DFT results

compound & space group & case & method & remark & result \\
\hline
MgCu2O3 & Pmmn & - & LAK & - & density of states within about 0.4 eV of the Fermi level 0.346 states/eV per atom \\
Ti3Co5Al4 & Pmm2 & +4.5% biaxial strain in the (010) plane & r2SCAN & doubtful & density of states within about 0.4 eV of the Fermi level 0.583 states/eV per atom; spin polarisation near the Fermi level -0.82 %; largest spin moment on one atom 1.056 μB \\